DFT results

DFT-r2SCAN gives the Ta-Nb-Rh-Cu compound TaNbRhCu [#47] a 3d orbital population per Cu atom (occupied states) of 9.6 and a centre of gravity of the occupied Cu 3d states with respect to the Fermi energy of -3.45 eV.
DFT-r2SCAN gives ThCr2Si2-type Ir2SmSi2 a 5d orbital population per Sm atom (occupied states) of 2.3, a centre of gravity of the occupied Sm 5d states with respect to the Fermi energy of -3.20 eV, a 5d orbital population per Ir atom (occupied states) of 8.1, a centre of gravity of the occupied Ir 5d states with respect to the Fermi energy of -3.81 eV, a 3p orbital population per Si atom (occupied states) of 2.8 and a centre of gravity of the occupied Si 3p states with respect to the Fermi energy of -4.55 eV.
DFT-r2SCAN predicts that LaMgIn4O8 (lanthanum magnesium indium oxide) [#160] has a 5p orbital population per In atom (occupied states) of 0.7, a centre of gravity of the occupied In 5p states with respect to the Fermi energy of -5.96 eV, a 2p orbital population per O atom (occupied states) of 4.9 and a centre of gravity of the occupied O 2p states with respect to the Fermi energy of -5.21 eV.
DFT-r2SCAN predicts that Ga3Na4Si3O12Br sodalite has a 2p orbital population per O atom (occupied states) of 5.1, a band center ε_2p − E_VBM of occupied O states of -1.97 eV, a 4p orbital population per Br atom (occupied states) of 5.7 and a band center ε_4p − E_VBM of occupied Br states of -0.09 eV.
DFT-r2SCAN predicts that the Hf-Ir-Zn-Al compound HfIrZnAl [#216] has a 5d orbital population per Hf atom (occupied states) of 3.5, a band center ε_5d − E_VBM of occupied Hf states of -2.91 eV, a 5d orbital population per Ir atom (occupied states) of 8.1, a band center ε_5d − E_VBM of occupied Ir states of -3.22 eV, a 3d orbital population per Zn atom (occupied states) of 9.9 and a band center ε_3d − E_VBM of occupied Zn states of -8.01 eV.
DFT-r2SCAN gives the Ba-Zr-Zn compound BaZrZn4 [#191] a 5p orbital population per Ba atom (occupied states) of 6.0, a centre of gravity of the occupied Ba 5p states with respect to the Fermi energy of -14.11 eV, a 4d orbital population per Zr atom (occupied states) of 3.9, a centre of gravity of the occupied Zr 4d states with respect to the Fermi energy of -1.82 eV, a 3d orbital population per Zn atom (occupied states) of 10 and a centre of gravity of the occupied Zn 3d states with respect to the Fermi energy of -7.26 eV.
r2SCAN+rVV10 predicts that Ca2Ba2Sb2F [#139] has a 5p orbital population per Ba atom (occupied states) of 6.0, a centre of gravity of the occupied Ba 5p states with respect to the Fermi energy of -14.51 eV, a 5s orbital population per Sb atom (occupied states) of 1.8, a centre of gravity of the occupied Sb 5s states with respect to the Fermi energy of -9.45 eV, a 5p orbital population per Sb atom (occupied states) of 4.9 and a centre of gravity of the occupied Sb 5p states with respect to the Fermi energy of -2.61 eV.
DFT-r2SCAN gives Ac3Mg2TaO9 (actinium magnesium tantalum oxide) [#164] a 2p orbital population per O atom (occupied states) of 5.0 and a band center ε_2p − E_VBM of occupied O states of -2.18 eV.